Calculations on Hg4SeS3 (space group Amm2) with r2SCAN+D3(BJ)-ATM yield a mixing enthalpy with respect to P42/mnm HgS and P42/mnm HgSe of 4.130 meV/atom.

Calculations on orthorhombic Hg2SeS (space group Cmmm) with r2SCANh yield a mixing enthalpy with respect to P42/mnm HgS and P42/mnm HgSe of 4.318 meV/atom.